{"compound": "ordered LaGaI0.5Br0.5", "space_group": "P3m1", "method": "HSE06", "calculated fundamental gap including spin–orbit effects [eV]": 0.00}
{"compound": "PtAuIn4", "space_group": "P4/mmm", "method": "r²SCAN", "calculated fundamental gap including spin–orbit effects [eV]": 0.00}
{"compound": "Au3InBiSb", "space_group": "P21/m", "method": "HSE06", "calculated fundamental gap including spin–orbit effects [eV]": 0.00}
{"compound": "Ti2W3", "space_group": "R-3m", "method": "r²SCAN", "calculated fundamental gap including spin–orbit effects [eV]": 0.00}
{"compound": "Y8GeSb4Se3", "space_group": "R-3m", "method": "r2SCAN+rVV10", "calculated fundamental gap including spin–orbit effects [eV]": 0.00}
{"compound": "SrHfAs2", "space_group": "R-3m", "method": "HSE06", "calculated fundamental gap including spin–orbit effects [eV]": 0.00}
{"compound": "CsCl-type MgTl", "method": "r²SCAN", "calculated fundamental gap including spin–orbit effects [eV]": 0.00, "observed": "band gap = 0 eV (a metal, no gap)"}
{"compound": "PuCoGa", "space_group": "P-62m", "method": "r²SCAN", "calculated fundamental gap including spin–orbit effects [eV]": 0.00}